At the r2SCAN level, a (001) slab of RuPd₂NiGe₂ [No. 137] (film 6.4 angstroms in thickness) shows a mean nearest-neighbour (NN) spacing of 2.535 Å, a separation of the film's two opposite outermost atomic planes of 4.213 Å and a shortest nearest-neighbor distance of 2.476 Å.